compound & space group & case & method & result \\
\hline
ScTiN(100) surface & No. 216 & - & r2SCAN & work function 3.05 eV \\
tetragonal tungsten bronze Ba$_{3}$Nb$_{5}$O$_{15}$ & - & - & r2SCAN & volume 13.8 Å³/atom \\
CsTi$_{28}$B$_{32}$O$_{8}$N$_{8}$ & No. 156 & - & r2SCAN+rVV10 & density 4.38 g/cm³; energy above competing phases 58 meV/atom; cohesive energy 6.83 eV/atom; states at Fermi level 0.28 per eV per atom \\
MnCo$_{7}$(100) surface & No. 225 & slab: large & RPBE & adsorption energy of O by RPBE -0.43 eV \\
LiP3 & P3112 & - & r2SCAN+rVV10 & bulk modulus 25 GPa \\
CrTaN$_{2}$ & No. 194 & H$_{i}$ defect & r2SCAN & binding energy of one added H atom -0.98 eV; volume that one added H atom takes up 3.4 Å³; change of the cell's net moment with one H atom added 0.00 μB \\
Ba$_{2}$PdGeSi$_{2}$ & No. 25 & - & r2SCAN+rVV10 & volume 25.9 Å³/atom \\
β-dibarium titanate & - & - & a fit to the RPA's screening (on r2SCAN's bands) & inverse range of the screening 1.35 Å⁻¹ \\